Computed values

At the PBEsol level, tetragonal MgAlCH (P4/mmm, no. 123) (+1.5% [110] uniaxial strain) shows a lowest Γ-point phonon frequency excluding acoustic modes (imaginary reported as negative) of 179.6 cm^-1.